{"compound": "Sc5Si2As", "space_group": "Fmmm, No. 69", "method": "TM", "density of states within about 0.4 eV of the Fermi level [states/eV per atom]": 1.158}
{"compound": "CuSnSb", "space_group": "P3m1, No. 156", "method": "optB88-vdW", "density of states within about 0.4 eV of the Fermi level [states/eV per atom]": 0.446}
{"compound": "Cr2Ir3B5", "space_group": "Imm2, No. 44", "system": "neutral Ir monovacancy (4-fold site), 50-atom cell", "method": "TASK", "density of states within about 0.4 eV of the Fermi level [states/eV per atom]": 0.488}
{"compound": "ZrNbMn4", "space_group": "F-43m", "system": "Ti substituting for Nb, 1 in 4", "method": "r2SCAN", "remark": "doubtful", "density of states within about 0.4 eV of the Fermi level [states/eV per atom]": 0.932, "spin polarisation near the Fermi level [%]": 20.59, "net spin moment of the cell [μB]": 21.67, "largest spin moment on one atom [μB]": 1.997}
{"compound": "YAu2Ga2", "space_group": "I4/mmm, No. 139", "system": "neutral Y-on-Ga antisite defect, 25-atom cell", "method": "LDA", "density of states within about 0.4 eV of the Fermi level [states/eV per atom]": 0.426}
{"compound": "MnSn2", "space_group": "I4/mcm, No. 140", "system": "Sn-site Ta, 1 in 16", "method": "r2SCAN", "density of states within about 0.4 eV of the Fermi level [states/eV per atom]": 0.585, "spin polarisation near the Fermi level [%]": -27.17, "net spin moment of the cell [μB]": 25.83, "largest spin moment on one atom [μB]": 3.752}
{"compound": "Ag3Al", "space_group": "P4/mmm, No. 123", "method": "OFR2", "density of states within about 0.4 eV of the Fermi level [states/eV per atom]": 0.268}
{"compound": "AuSnAs", "space_group": "P3m1", "system": "Al substituting for Sn, 1 in 9", "method": "HSE06", "density of states within about 0.4 eV of the Fermi level [states/eV per atom]": 0.386}
{"compound": "Hf6NiSe2", "space_group": "P31m", "system": "neutral H interstitial, 27-atom cell", "method": "PBEsol", "density of states within about 0.4 eV of the Fermi level [states/eV per atom]": 0.588}
{"compound": "L12 TiPt3", "space_group": "Pm-3m", "system": "Sn substituting for Ti, 25% Sn", "method": "optB88-vdW", "density of states within about 0.4 eV of the Fermi level [states/eV per atom]": 0.533}
{"compound": "Mo2Rh4CoNi", "space_group": "Ima2, No. 46", "method": "HSE06", "density of states within about 0.4 eV of the Fermi level [states/eV per atom]": 0.460, "spin polarisation near the Fermi level [%]": 6.68, "largest spin moment on one atom [μB]": 2.200}
{"compound": "Rh3NiGa2", "space_group": "P4/mmm", "method": "v2-sregTM", "density of states within about 0.4 eV of the Fermi level [states/eV per atom]": 0.582, "spin polarisation near the Fermi level [%]": -44.93, "largest spin moment on one atom [μB]": 0.953}
{"compound": "CaRuBN", "space_group": "P4/nmm, No. 129", "system": "N-site P, 1 in 8", "method": "SCAN+rVV10", "density of states within about 0.4 eV of the Fermi level [states/eV per atom]": 0.342}
{"compound": "TiRh2Pd", "space_group": "P4/mmm, No. 123", "system": "neutral Ti monovacancy, 32-atom cell", "method": "r2SCAN", "density of states within about 0.4 eV of the Fermi level [states/eV per atom]": 0.894}
{"compound": "Hf6NbC7", "space_group": "R-3m, No. 166", "system": "neutral Hf monovacancy (site 1 of 3), 42-atom cell", "method": "PBEsol", "density of states within about 0.4 eV of the Fermi level [states/eV per atom]": 0.219}
{"compound": "CuSn2SeS3", "space_group": "R-3m, No. 166", "system": "neutral Sn-on-S antisite defect, 28-atom cell", "method": "r2SCAN", "density of states within about 0.4 eV of the Fermi level [states/eV per atom]": 0.260}